We ran GGA-PBEsol on Li substituting for Cu (next to 4 Co and 8 Cu) in Co3AgCu3 (space group I4mm) (1 in 15) and found that its density of states within about 0.4 eV of the Fermi energy is 0.799 states/eV per atom, its spin polarisation near the Fermi level is -58.02 %, its net spin magnetisation per cell is 24.02 Bohr magnetons and its maximum atom-resolved spin moment is 1.669 Bohr magnetons.

We ran r2SCAN meta-GGA on ZrNb2CN2(10-10) (space group P-3m1, #164) (10.9 Å film) and found that its density of states within about 0.2 eV of the Fermi energy is 0.328 states/eV per atom.